Calculated properties

- Mg4AuIn3 (space group P4/mmm): r2SCAN enthalpy of formation -0.3 eV/atom
- AcRhPO (space group P4/nmm): r2SCAN μ_Rh 0.33 Bohr magnetons, μ_P 0.03 Bohr magnetons
- Fe3Al (space group P6_3/mmc): r2SCAN worst-axis resistivity scaling figure of merit ρ_0 × λ 18.0 ×10⁻¹⁶ Ω m², degree of transport spin polarisation 72 %
- TaNb4Ni4P4 (space group I4/m): r2SCAN lightness in the CIE L*a*b* color space 77, colour parameter a* 1, CIE b* 1, metric chroma C*_ab 1
- Na2CuSb2 (space group C2/m), antimony-121 Mössbauer spectra: r2SCAN+rVV10 ⟨δ⟩ relative to InSb 0.01 mm/s
- Ca2Sc4Bi3O2 (space group I4/mmm): r2SCAN 2p orbital population per O atom (occupied states) 5.1, centre of gravity of the occupied O 2p states with respect to the Fermi energy -5.94 eV
- KYbFeO3 (space group Cmcm): r2SCAN+U N_v at room temperature 5.2e+20 per cm³, E(VB) − E(VB−1) in the spin channel of the valence-band maximum 0.00 eV, energy separation between the spin-up and spin-down valence-band maxima 0.06 eV
- Sc5Ni3 (space group P6_3/mcm): r2SCAN unscreened plasma energy of the conduction electrons 2.56 eV, lowest principal unscreened plasma frequency 2.18 eV, lowest plasmon energy 12.71 eV, opaque-surface solar absorptance α_sol 40 %, daylight transmittance of a 10 nm film 22 %, hyperbolic bandwidth 0.00 eV